DFT results

Calculations on Au3 Mn4 Rh1 Sb4 in P-43m, no. 215 with PBEsol yield a density of states within about 0.4 eV of the Fermi energy of 0.281 states/eV per atom, a maximum site-projected spin moment of 4.036 Bohr magnetons, a MAE (positive for easy axis) of 0.000 meV atom⁻¹, a magnetocrystalline anisotropy constant K (K > 0 for an easy axis) of 0.000 MJ/m³, an orbital magnetic moment μ_L of the most magnetic species of 0.028 Bohr magnetons and a mixing energy relative to MnRhSb and MnAuSb in the F-43m structure of -43.82 meV atom⁻¹.

With vdW-DF2, we obtain for a neutral germanium vacancy (V_Ge) (next to 1 Ni and 6 Pt) in Ge4 Ni1 Pt4 Ru1 in Amm2, no. 38 (30-atom simulation cell) a density of states within about 0.4 eV of the Fermi energy of 0.469 states/eV per atom.

With r2SCAN, we obtain for a neutral In vacancy in CuIn in I4/m (24-atom cell) a density of states within about 0.4 eV of the Fermi energy of 0.378 states/eV per atom.

Calculations on Fe1 Sb2 Zr6 in P-62m, no. 189 with PBEsol yield a density of states within about 0.4 eV of the Fermi energy of 0.948 states/eV per atom.

Calculations on TiNiSi-type LaPdSn with rev-vdW-DF2 yield a density of states within about 0.4 eV of the Fermi energy of 0.702 states/eV per atom.

With AM05, we obtain for V4MoRh5 in P4/mmm a density of states within about 0.4 eV of the Fermi energy of 1.028 states/eV per atom.

With HSE06, we obtain for Ti substituting for Pd (site 1 of 2) in D022 TaPd3 in I4/mmm (1 in 27) a density of states within about 0.4 eV of the Fermi energy of 0.304 states/eV per atom.

Calculations on bcc tungsten with BEEF-vdW yield a density of states within about 0.4 eV of the Fermi energy of 0.471 states/eV per atom.

With r2SCAN, we obtain for Au6 Co1 Ga6 Ni2 in R3, no. 146 a density of states within about 0.4 eV of the Fermi energy of 0.466 states/eV per atom and a mixing energy relative to CoAu2Ga2 and NiAu2Ga2 in the P3m1 structure of 13.21 meV atom⁻¹.

Calculations on substitutional yttrium on the calcium site (Y_Ca) in Al4 Ca1 Ni2 Sc1 in Amm2, no. 38 (1/4 substitution) with HSE12 yield a density of states within about 0.4 eV of the Fermi energy of 0.345 states/eV per atom.

With PBEsol, we obtain for MnCo3Ni4Al8 in I4/mmm a density of states within about 0.4 eV of the Fermi energy of 0.528 states/eV per atom, a spin polarization P close to the Fermi level of 3.56 %, a maximum site-projected spin moment of 0.301 Bohr magnetons, a mixing energy relative to MnNiAl2 and CoNiAl2 in the P4/mmm structure of 1.596 meV atom⁻¹, an arithmetic mean of the Voigt and Reuss shear moduli of 99.28 GPa and an E_Hill of 251.7 GPa.

With GAM, we obtain for neutral antisite silicon on the carbon sublattice (Si_C) in C1 Ge5 Si2 in Cm, no. 8 (32-atom simulation cell) a density of states within about 0.4 eV of the Fermi energy of 0.032 states/eV per atom.

Calculations on Ag1 Mg1 Y2 in Fm-3m, no. 225 with PBEsol yield a density of states within about 0.4 eV of the Fermi energy of 1.056 states/eV per atom.

With r2SCAN, we obtain for Al2 Fe2 Pt1 Rh1 Ti2 in P-4m2, no. 115 a density of states within about 0.4 eV of the Fermi energy of 0.358 states/eV per atom, a spin polarization P close to the Fermi level of 63.86 % and a maximum site-projected spin moment of 1.249 Bohr magnetons.

With r2SCAN, we obtain for substitutional aluminum on the zinc site (Al_Zn) in Au2 Mg4 Zn1 in R-3m, no. 166 (1/7 substitution) a density of states within about 0.4 eV of the Fermi energy of 0.273 states/eV per atom.

With HSE06, we obtain for neutral antisite zinc on the rhodium sublattice (Zn_Rh) in Ag3 Rh1 Zn4 in P4/mmm, no. 123 (32-atom simulation cell) a density of states within about 0.4 eV of the Fermi energy of 0.219 states/eV per atom.